Computed values

According to PBEsol, cubic MoMnFeZn (space group F$\bar{4}$3m, cubic) has an E$_{form}$ of 0.07 eV per atom.
According to r²SCAN, Nb2Sn3Ge (space group Fdd2) (+2.4% uniaxial strain along [001]) has an a of 5.632 angstrom, a lattice parameter b of 18.23 angstrom, a c of 10.08 angstrom, a mass density of 7.890 g/cc, a mean NN distance of 2.804 angstrom and a min. Ge–1NN distance of 2.725 angstrom.